Computed values

We ran r2SCAN on Sr2AuIn2 (Amm2) and found that its width of the hyperbolic frequency range is 0.00 eV and its interband ε2 averaged over 800–2500 nm is 34. When PtAgAu (P3m1) is calculated with r2SCAN, the width of the hyperbolic frequency range is 0.00 eV and the interband ε2 averaged over 800–2500 nm is 33. When Sr2Ag3In4Ge (P-4m2) is calculated with r2SCAN, the width of the hyperbolic frequency range is 0.00 eV and the interband ε2 averaged over 800–2500 nm is 38. We ran r2SCAN on Ba2Ag4AuGa3 (P-4m2) and found that its width of the hyperbolic frequency range is 0.00 eV and its interband ε2 averaged over 800–2500 nm is 40. We ran r2SCAN on Sc6Au5Ga (Cmmm) and found that its width of the hyperbolic frequency range is 0.00 eV and its interband ε2 averaged over 800–2500 nm is 29. We ran r2SCAN on YGeSe (P4/nmm) and found that its width of the hyperbolic frequency range is 0.76 eV and its interband ε2 averaged over 800–2500 nm is 11. We ran r2SCAN on La4AgC (C2/c) and found that its width of the hyperbolic frequency range is 0.00 eV and its interband ε2 averaged over 800–2500 nm is 38. We ran r2SCAN on SrPdPtSn (R3m) and found that its width of the hyperbolic frequency range is 0.65 eV and its interband ε2 averaged over 800–2500 nm is 9.8. We ran r2SCAN on CuAg9 (Cmmm) and found that its width of the hyperbolic frequency range is 0.00 eV and its interband ε2 averaged over 800–2500 nm is 1.2. When AuSc3N2 (P63/mmc) is calculated with r2SCAN, the width of the hyperbolic frequency range is 0.00 eV and the interband ε2 averaged over 800–2500 nm is 24. When Pd2AuSn2 (P3m1) is calculated with r2SCAN, the width of the hyperbolic frequency range is 0.00 eV and the interband ε2 averaged over 800–2500 nm is 32. When Ca2LaPd9 (R-3m) is calculated with r2SCAN, the width of the hyperbolic frequency range is 0.00 eV and the interband ε2 averaged over 800–2500 nm is 37.